Simulation summary

At the rev-vdW-DF2//r2SCAN+rVV10 level, the reaction O-H* + Hf(NMe2)4 → O-Hf(NMe2)3* + HNMe2 (Hf(NMe2)4 = tetrakis(dimethylamido)hafnium) at a full inhibitor layer of benzoic acid (bound by PhCOOH + OH* → C7H5O2* + H2O; 5.0 per nm²), less one molecule per cell, on amorphous HfO2 with 6.7×10¹⁴ OH/cm² (supercell area of 1.19 nm²) (remark: not checked against measurements; a higher saddle may lie on the way; a surface atom is drawn up, over an unknown barrier; an unconfirmed saddle; one patch of a glass that a learned potential made; the inhibitors move aside, over an unknown barrier) shows an energy of the transition state with respect to the separated reactants of 2.23 eV, a surface reaction barrier starting from the adsorbed state of 2.88 eV and an increase in TS energy caused by the inhibitor, relative to the uninhibited surface, each at its best site of 3.90 eV.

According to r2SCAN+rVV10, the reaction Mo(cht)(CO)3 → Mo(cht)(CO)2* + CO* (Mo(cht)(CO)3 = tricarbonyl(cycloheptatriene)molybdenum) at a full inhibitor layer of aniline (bound by aniline → C6H6N* + ½ H2; 2.7 per nm²) on clean (110) surface of tungsten (supercell area of 1.48 nm²) (remark: not checked against measurements; from a constrained structure, not a true saddle) has an energy of the transition state with respect to the separated reactants of -0.81 eV and an increase in TS energy caused by the inhibitor, relative to the uninhibited surface, each at its best site of 5.26 eV.

According to rev-vdW-DF2//r2SCAN+rVV10, the reaction [C8H17O3P]H* + Hf(NMe2)4 → [C8H17O3P]Hf(NMe2)3* + HNMe2 (Hf(NMe2)4 = tetrakis(dimethylamido)hafnium) at a full inhibitor layer of octylphosphonic acid (bound by OctPO3H2 → PC8H18O3* + ½ H2; 5.4 per nm²), less one molecule per cell, on bare Cu(111) (1.48 nm² cell) (remark: not checked against measurements; from a constrained structure, not a true saddle; the reference layer relaxed to a lower form) has an energy of the transition state with respect to the separated reactants of 4.21 eV and a surface reaction barrier starting from the adsorbed state of 4.64 eV.

At the optB88-vdW//r2SCAN+rVV10 level, the reaction Mo(CO)6 → Mo(CO)5* + CO* at a full inhibitor layer of benzenethiol (bound by PhSH → C6H5S* + ½ H2; 2.8 per nm²) on bare TiN(100) slab (supercell area of 1.78 nm²) (remark: not checked against measurements; from a constrained structure, not a true saddle; the inhibitors move aside, over an unknown barrier) shows an energy of the transition state with respect to the separated reactants of 0.75 eV and an increase in TS energy caused by the inhibitor, relative to the uninhibited surface, each at its best site of 1.57 eV.

At the optB88-vdW//r2SCAN+rVV10 level, the reaction Hf(NMe2)4 → C8H23HfN4* + H* (by C-H scission; Hf(NMe2)4 = tetrakis(dimethylamido)hafnium) at a full inhibitor layer of (dimethylamino)dimethyl(octyl)silane (bound by SiMe2(nOct)(NMe2) → SiC12H28N* + ½ H2; 1.9 per nm²), less one molecule per cell, on clean (0001) surface of ruthenium (supercell area of 1.57 nm²) (remark: not checked against measurements; an unconfirmed saddle; the inhibitors move aside, over an unknown barrier; the reference layer relaxed to a lower form) shows an energy of the transition state with respect to the separated reactants of -0.47 eV, a surface reaction barrier starting from the adsorbed state of 0.81 eV and an increase in TS energy caused by the inhibitor, relative to the uninhibited surface, each at its best site of 2.26 eV.